{"formula": "BeSO4", "sg": "I-4", "xc": "diffusion Monte Carlo on cohesion (with LDA's fixed nodes)", "atomisation energy per atom calculated with diffusion QMC [eV per atom]": 4.87}
{"formula": "SiF4", "sg": "I-43m", "xc": "diffusion Monte Carlo on cohesion (with LDA's fixed nodes)", "atomisation energy per atom calculated with diffusion QMC [eV per atom]": 5.11}
{"formula": "beta-TeO2", "sg": "Pbca", "xc": "diffusion Monte Carlo on cohesion (with LDA's fixed nodes)", "atomisation energy per atom calculated with diffusion QMC [eV per atom]": 3.48, "lab value": "TeO2 (P41212): cohesive energy = 3.57 eV per atom (heats of formation)"}
{"formula": "AlAsF6", "sg": "R-3", "xc": "diffusion Monte Carlo on cohesion (with LDA's fixed nodes)", "atomisation energy per atom calculated with diffusion QMC [eV per atom]": 4.33}